{"formula": "reaction RuCp2* → Ru(Cp)* + (Cp)* on Ru(10-15) precovered with 1.8 (Cp) per nm²", "case": "simulation cell of 1.69 nm² in the surface plane", "xc": "RPBE//rev-vdW-DF2", "remark": "the barrier may be too high, as the path starts above the reactants' lowest state; it binds differently on the clean surface", "difference in gas-referenced transition-state energy between the covered and clean surfaces (covered − clean) [eV]": 2.25}